DFT results

1. GeSiC2 (space group P-4m2), +2.4% biaxial strain in the (001) plane: r2SCAN ΔE vs. the undeformed cell 15.78 meV/atom, average of the two in-plane principal stresses (tension taken as positive) 9.275 GPa
2. Li2AgBiBr6 (space group R3, rhombohedral), (0001)-plane biaxial strain: +3%, cell clamped out of plane: LDA ΔE vs. the undeformed cell 8.808 meV/atom, average of the two in-plane principal stresses (tension taken as positive) 1.755 GPa
3. MgSeO4 (space group I-4, tetragonal), (001) plane strained biaxially by -1.5%: PBEsol ΔE vs. the undeformed cell 0.396 meV/atom, average of the two in-plane principal stresses (tension taken as positive) -0.223 GPa
4. Fr3CsPt2H4 (space group Amm2), +3% biaxial strain in the (100) plane: LDA ΔE vs. the undeformed cell 5.755 meV/atom, average of the two in-plane principal stresses (tension taken as positive) 1.190 GPa
5. InGaTe2 (space group I4/mcm, tetragonal), -1% [100] uniaxial strain: BEEF-vdW ΔE vs. the undeformed cell 0.271 meV/atom, axial stress under uniaxial loading (tensile positive) -0.237 GPa
6. t-Se, (0001) plane strained biaxially by +1.5%: LDA (remark: doubtful: it relaxed to a cell whose proportions differ from the given one's by over 8%) ΔE vs. the undeformed cell 0.769 meV/atom, average of the two in-plane principal stresses (tension taken as positive) 0.607 GPa
7. Pb4CGe3 (space group P-4m2, tetragonal), (001) plane strained biaxially by +1.5%: MACE-MPA-0 (machine-learned potential) ΔE vs. the undeformed cell 1.911 meV/atom, average of the two in-plane principal stresses (tension taken as positive) 0.709 GPa
8. Sn4Ge7Si (space group P3m1), -3% biaxial strain in the (0001) plane: r2SCAN (remark: doubtful) ΔE vs. the undeformed cell 20.20 meV/atom
9. Si (space group Ia-3, cubic), (110) plane strained biaxially by +0.5%: SCC-DFTB (tight binding) ΔE vs. the undeformed cell 0.530 meV/atom, average of the two in-plane principal stresses (tension taken as positive) 0.934 GPa
10. Mg3BN3 (space group P4/mmm, tetragonal), (001) plane strained biaxially by -1.6%: PBEsol ΔE vs. the undeformed cell 5.117 meV/atom, average of the two in-plane principal stresses (tension taken as positive) -4.871 GPa
11. GaAl2P2As (space group I-4m2, tetragonal), (001)-plane biaxial strain: +4.5%, cell clamped out of plane: r2SCAN+D3(BJ) ΔE vs. the undeformed cell 47.91 meV/atom, average of the two in-plane principal stresses (tension taken as positive) 7.380 GPa
12. BaSb2O6 (space group P4/mmm, tetragonal), (001) plane strained biaxially by -1%: HSE06 ΔE vs. the undeformed cell 3.258 meV/atom, average of the two in-plane principal stresses (tension taken as positive) -3.844 GPa
13. CuGa2AsS2 (space group I-4m2, tetragonal), -1% [100] uniaxial strain: PBEsol+D3(BJ) ΔE vs. the undeformed cell 0.694 meV/atom, axial stress under uniaxial loading (tensile positive) -1.095 GPa
14. Ga4PAsSb2 (space group Pmm2, orthorhombic), -1.5% [010] uniaxial strain: LDA ΔE vs. the undeformed cell 1.687 meV/atom, axial stress under uniaxial loading (tensile positive) -1.430 GPa
15. Pb5C4Ge (space group I-4m2, tetragonal), (001)-plane biaxial strain: +1%, cell clamped out of plane: PET-OMat-S (machine-learned potential) ΔE vs. the undeformed cell 1.994 meV/atom, average of the two in-plane principal stresses (tension taken as positive) 1.441 GPa
16. Cu3Au-type NbIr3, (001)-plane biaxial strain: +2.25%, cell clamped out of plane: SevenNet-l3i5 (machine-learned potential) ΔE vs. the undeformed cell 29.87 meV/atom, average of the two in-plane principal stresses (tension taken as positive) 13.18 GPa
17. Al5P3Sb2 (space group R3m, rhombohedral), (10-10) plane strained biaxially by -4.5%: r2SCAN+D3(BJ) ΔE vs. the undeformed cell 47.32 meV/atom, average of the two in-plane principal stresses (tension taken as positive) -7.239 GPa
18. MgCu2SiS4 (space group I-42m, tetragonal), (001)-plane biaxial strain: +2.25%, cell clamped out of plane: r2SCAN ΔE vs. the undeformed cell 10.33 meV/atom, average of the two in-plane principal stresses (tension taken as positive) 3.757 GPa
19. AlN (space group P4_2/mnm, tetragonal), (110)-plane biaxial strain: +2%, cell clamped out of plane: PBEsol ΔE vs. the undeformed cell 12.69 meV/atom, average of the two in-plane principal stresses (tension taken as positive) 9.118 GPa
20. In3Al2PSb4 (space group R3m, rhombohedral), (0001) plane strained biaxially by +3%: PBEsol ΔE vs. the undeformed cell 16.73 meV/atom, average of the two in-plane principal stresses (tension taken as positive) 2.803 GPa
21. NiPtF6 (space group R-3, rhombohedral), (10-10) plane strained biaxially by +0.75%: SevenNet-0 (machine-learned potential) ΔE vs. the undeformed cell 0.325 meV/atom, average of the two in-plane principal stresses (tension taken as positive) 0.545 GPa
22. RbO2Cl (space group Cmcm), +1% biaxial strain in the (001) plane: r2SCAN ΔE vs. the undeformed cell 0.506 meV/atom, average of the two in-plane principal stresses (tension taken as positive) 0.406 GPa
23. Cs3Bi2Br9 perovskite, (0001)-plane biaxial strain: +3%, cell clamped out of plane: PET-OMat-S (machine-learned potential) ΔE vs. the undeformed cell 4.324 meV/atom, average of the two in-plane principal stresses (tension taken as positive) 0.480 GPa
24. Ge3Si2C (space group I-4m2, tetragonal), (001)-plane biaxial strain: +1%, cell clamped out of plane: PET-MAD-S 1.6 (machine-learned potential) ΔE vs. the undeformed cell 2.477 meV/atom, average of the two in-plane principal stresses (tension taken as positive) 2.158 GPa
25. cubic AlP, (111) plane strained biaxially by -3%: PET-OMAD-S (machine-learned potential) ΔE vs. the undeformed cell 21.14 meV/atom, average of the two in-plane principal stresses (tension taken as positive) -5.690 GPa
26. Li3ClI2 (space group Imm2, orthorhombic), (001)-plane biaxial strain: +1.5%, cell clamped out of plane: PET-OMat-S+D3(BJ) (machine-learned potential) ΔE vs. the undeformed cell 1.640 meV/atom, average of the two in-plane principal stresses (tension taken as positive) 0.632 GPa
27. MgS2 (space group Pa-3, cubic), (001) plane strained biaxially by -2%: PBEsol ΔE vs. the undeformed cell 6.874 meV/atom, average of the two in-plane principal stresses (tension taken as positive) -3.029 GPa
28. Hg3ZnSeTe3 (space group Pmm2, orthorhombic), (001) plane strained biaxially by +0.8%: GAM ΔE vs. the undeformed cell 0.370 meV/atom, average of the two in-plane principal stresses (tension taken as positive) 0.279 GPa
29. Ga2PSb (space group R3m, rhombohedral), (0001) plane strained biaxially by -2.4%: LDA ΔE vs. the undeformed cell 13.38 meV/atom, average of the two in-plane principal stresses (tension taken as positive) -3.892 GPa
30. PoO2 (space group Fm-3m, cubic), (001) plane strained biaxially by +3%: PBEsol ΔE vs. the undeformed cell 27.38 meV/atom, average of the two in-plane principal stresses (tension taken as positive) 10.42 GPa
31. CdI2-type SiS2 (space group P-3m1), +0.5% uniaxial strain along [11-20]: PBEsol+D3(BJ) ΔE vs. the undeformed cell 0.278 meV/atom, axial stress under uniaxial loading (tensile positive) 1.032 GPa
32. InGa3P3As (space group Amm2, orthorhombic), +0.5% [001] uniaxial strain: r2SCAN ΔE vs. the undeformed cell 0.152 meV/atom, axial stress under uniaxial loading (tensile positive) 0.440 GPa